DFT results

- monoclinic ZrO2 [P21/c], interstitial Zr, charge +1, spin 1/2, about C1 symmetry, nucleus: O with 4 Zr at 2.13 to 2.28 Å, 3.41 Å from the atom with the most spin: DFT-HSE06 ¹⁷O A-tensor eigenvalue of smallest magnitude -5.52 MHz, principal component of A(¹⁷O) with the second-largest magnitude -5.80 MHz, oxygen-17 hyperfine interaction tensor eigenvalue farthest from zero -13.5 MHz, core spin-polarisation contribution to A_iso(¹⁷O) 1.47 MHz